compound	space group	system	method	net magnetic moment [μB/atom]
CaFeO2Cl	C2/m	-	DFT-r2SCAN	1.0
CuTaZn2	-	film, in (110) orientation,, ≈8 Å thick, Cu → Co substitution at the outermost Cu sites	WC	0.1
O4SiU	I4_1/a	-	DFT-HSE06	0.3
NiPd3	-	film, in (0001) orientation,, ≈9 Å thick, Pd → Co substitution at the outermost Pd sites	SOGGA	1.0
LiCrGe2O6	C2/c	(001) surface, 10.2 Å film	DFT-r2SCAN	0.3
Co2Fe2NiPt	P-3m1	(10-10) surface plane, film thickness 14.0 Å	DFT-PBEsol	1.7
Fe4PdNi7	P-1	(001) surface, 12.3 Å film	DFT-PBEsol	1.3
KNaGdTaO5	P4/nmm	(100) surface, 5.6 Å film	DFT-PBEsol	0.8